Ru4Bi7Pb (space group Cm) by r²SCAN → elastic-constant Debye temperature TD 237.6 K
Ru12AlGa2 (space group I4/m) by PET-OMat-S (machine-learned potential) → elastic-constant Debye temperature TD 398.3 K
ScMoO2 (space group R-3m) by GGA-PBEsol → elastic-constant Debye temperature TD 554.2 K
Sc5NO5 (space group C2/m) by GGA-PBEsol → elastic-constant Debye temperature TD 769.2 K
Y4GeBiTe2 (space group P2/m) by HSE06 → elastic-constant Debye temperature TD 267.2 K
ZnCuO2 (space group P4/mmm) by SevenNet-l3i5 (machine-learned potential) → elastic-constant Debye temperature TD 437.7 K
Cs2MgBrCl3 (space group Immm) by HSE06 → elastic-constant Debye temperature TD 161.5 K
Co4CuAg5Al4 (space group P-1) by MACE-MPA-0 (machine-learned potential) → elastic-constant Debye temperature TD 310.5 K
TiNi3Al6 (space group Amm2) by MACE-MPA-0 (machine-learned potential) → elastic-constant Debye temperature TD 410.6 K
Cu2CdSiTe4 (space group Pmn21) by SevenNet-l3i5+D3(BJ) (machine-learned potential) → elastic-constant Debye temperature TD 188.8 K
Pt6NiZn2 (space group Fmmm) by GGA-PBEsol → elastic-constant Debye temperature TD 298.6 K
Sr3LiIn2 (space group P2/m) by GGA-PBEsol → elastic-constant Debye temperature TD 201.0 K
Ca2PoTe (space group P4/mmm) by GGA-PBEsol → elastic-constant Debye temperature TD 217.6 K
Au7In2Ga2 (space group C2/m) by r²SCAN (remark: doubtful: it relaxed to a cell whose proportions differ from the given one's by over 8%) → elastic-constant Debye temperature TD 162.4 K
Zn8InGa3Mg4 (space group P-1) by PET-OMAD-S (machine-learned potential) → elastic-constant Debye temperature TD 190.6 K
W2Co2Cu3Ni (space group Fmmm) by r²SCAN → elastic-constant Debye temperature TD 263.8 K
IrPtGe2 (space group P21/m) by GGA-PBEsol → elastic-constant Debye temperature TD 316.7 K
TaNbO5 (space group Cm) by AM05 → elastic-constant Debye temperature TD 314.1 K
Ce2Mn3FeGe4 (space group C222) by PET-OMat-S (machine-learned potential) → elastic-constant Debye temperature TD 324.8 K
NaLi2Nb3Rh3In3 (space group Imm2) by HSE06 → elastic-constant Debye temperature TD 376.2 K
MnCo2 (space group Cmcm) by r²SCAN → elastic-constant Debye temperature TD 630.6 K
Al4TeS3 (space group Pm-3m) by PET-OMat-S (machine-learned potential) → elastic-constant Debye temperature TD 347.3 K
ordered AlP0.2As0.8 (space group Imm2) by PET-MAD-S 1.6 (machine-learned potential) → elastic-constant Debye temperature TD 406.0 K
Zr8Zn2CdInC4 (space group Imm2) by SevenNet-l3i5 (machine-learned potential) → elastic-constant Debye temperature TD 353.3 K
Cd2ZnSeTe2 (space group I-4m2) by optB88-vdW → elastic-constant Debye temperature TD 174.7 K
YSc4Hf (space group Amm2) by GGA-PBEsol → elastic-constant Debye temperature TD 300.1 K
SrCa2N2 (space group P-3m1) by GGA-PBEsol → elastic-constant Debye temperature TD 368.6 K
TiFeSi (space group Pnma) by GGA-PBEsol → elastic-constant Debye temperature TD 590.8 K
InGa3P3Sb (space group Pm) by GAM → elastic-constant Debye temperature TD 331.6 K
Zr4TiZn (space group Cmmm) by GGA-PBEsol → elastic-constant Debye temperature TD 266.4 K
Rh2AgSi (space group P4/mmm) by GGA-PBEsol → elastic-constant Debye temperature TD 383.4 K
HfZr2Ru3Ge2Si (space group Amm2) by MACE-MPA-0 (machine-learned potential) → elastic-constant Debye temperature TD 400.9 K